At the r2SCAN meta-GGA level, a lead-on-aluminum substitution (Pb<sub>Al</sub>) (site 3 of 3) in rhombohedral Ga<sub>4</sub>Al<sub>3</sub>P<sub>4</sub>As<sub>3</sub> (space group R3m, No. 160) (1 of 9 replaced) shows a lattice constant a of 3.945 Å, a lattice constant c of 68.01 Å, a mean distance from the doped site to its 4 nearest neighbours of 2.733 Å and a change in volume per atom of 2.047 %.
At the r2SCAN meta-GGA level, tetragonal Ca<sub>4</sub>GaSb (space group P4/mmm, No. 123) shows a lattice constant a of 5.212 Å and a lattice constant c of 7.434 Å.
According to r2SCAN meta-GGA, a boron-on-silicon substitution (B<sub>Si</sub>) (site 3 of 4) in monoclinic SiO<sub>2</sub> (space group P2<sub>1</sub>/c, No. 14) (1 of 16 replaced) has a lattice constant a of 8.762 Å, a lattice constant b of 7.815 Å, a lattice constant c of 8.761 Å, a mean distance from the doped site to its 4 nearest neighbours of 1.456 Å and a change in volume per atom of -2.656 %.
At the r2SCAN meta-GGA level, a cobalt-on-iridium substitution (Co<sub>Ir</sub>) (site 1 of 3) in orthorhombic La<sub>2</sub>TiIr<sub>4</sub>Ge<sub>3</sub> (space group C222, No. 21) (1 of 12 replaced) shows a lattice constant a of 5.904 Å, a lattice constant b of 5.903 Å, a lattice constant c of 10.72 Å, a mean distance from the doped site to its 4 nearest neighbours of 2.412 Å and a change in volume per atom of -0.719 %.
At the r2SCAN meta-GGA level, rhombohedral Sn<sub>2</sub>GeSi<sub>3</sub>N<sub>8</sub> (space group R3m, No. 160) shows a lattice constant a of 5.802 Å and a lattice constant c of 14.59 Å.
At the r2SCAN meta-GGA level, monoclinic Y<sub>2</sub>CrMoCSi<sub>2</sub> (space group Cm, No. 8) shows a lattice constant a of 10.80 Å, a lattice constant b of 3.769 Å, a lattice constant c of 7.062 Å, a density of 5.590 g/cm³, a mean distance to the nearest neighbour of 2.264 Å and a β of the conventional cell of 125.5 °.
At the r2SCAN meta-GGA level, RhCo3N (space group Pm-3m) shows a lattice constant a of 3.762 Å.
According to r2SCAN meta-GGA, a mercury-on-gallium substitution (Hg<sub>Ga</sub>) (site 2 of 2) in tetragonal In<sub>2</sub>Ga<sub>3</sub>AlAs<sub>6</sub> (space group P-4m2, No. 115) (1 of 6 replaced) has a lattice constant a of 4.116 Å, a lattice constant c of 17.72 Å, a mean distance from the doped site to its 4 nearest neighbours of 2.616 Å and a change in volume per atom of 1.707 %.
At the r2SCAN meta-GGA level, a bismuth-on-antimony substitution (Bi<sub>Sb</sub>) in skutterudite SrRu<sub>4</sub>Sb<sub>12</sub> (1 of 24 replaced) shows a lattice constant a of 9.372 Å, a mean distance from the doped site to its 4 nearest neighbours of 2.859 Å and a change in volume per atom of 0.522 %.
According to GGA-PBEsol, a carbon-on-silicon substitution (C<sub>Si</sub>) in MgSiO<sub>3</sub> post-perovskite (space group Cmcm, No. 63) (1 of 6 replaced) has a lattice constant a of 2.712 Å, a lattice constant b of 9.263 Å, a lattice constant c of 6.868 Å, a mean distance from the doped site to its 6 nearest neighbours of 1.931 Å and a change in volume per atom of 5.454 %.
According to r2SCAN meta-GGA, a silver-on-calcium substitution (Ag<sub>Ca</sub>) in monoclinic CaLa<sub>2</sub>Se<sub>4</sub> (space group P2/m, No. 10) (1 of 4 replaced) has a lattice constant a of 7.045 Å, a lattice constant b of 4.401 Å, a lattice constant c of 7.532 Å, a mean distance from the doped site to its 6 nearest neighbours of 3.090 Å and a change in volume per atom of -1.238 %.
According to r2SCAN meta-GGA, trigonal NaLiZnO<sub>2</sub> (space group P3m1, No. 156) has a lattice constant a of 3.272 Å, a lattice constant c of 5.774 Å, a density of 3.948 g/cm³, a mean distance to the nearest neighbour of 2.043 Å and a mean distance from Zn to its 4 nearest neighbours of 1.998 Å.
According to r2SCAN+D3(BJ), an aluminum-on-platinum substitution (Al<sub>Pt</sub>) in trigonal TiPtTe<sub>4</sub> (space group P-3m1, No. 164) (1 of 4 replaced) has a lattice constant a of 3.909 Å, a lattice constant c of 12.12 Å, a mean distance from the doped site to its 6 nearest neighbours of 2.731 Å and a change in volume per atom of 0.906 %.
According to r2SCAN meta-GGA, Li substituting for Si in YSi2 (space group P6/mmm) (1 in 16) has a lattice constant a of 4.078 Å, a lattice constant c of 3.977 Å, a mean distance from the doped site to its 3 nearest neighbours of 2.355 Å and a change in volume per atom of -0.299 %.
At the r2SCAN+D3(BJ) level, Cu substituting for Mo in ZrMo2O8 (space group P-3m1) (16.7% Cu) shows a lattice constant a of 5.968 Å, a lattice constant c of 5.135 Å, a mean distance from the doped site to its 4 nearest neighbours of 1.815 Å and a change in volume per atom of -7.846 %.
According to HSE06 hybrid DFT, YS2 (space group C2/m) has a lattice constant a of 8.796 Å, a lattice constant b of 4.295 Å, a lattice constant c of 7.286 Å, a density of 3.710 g/cm³, a mean distance to the nearest neighbour of 2.505 Å and a β of the conventional cell of 95.50 °. Experimentally, YS2 (phase not stated) has a density of 4.25 g/cm³.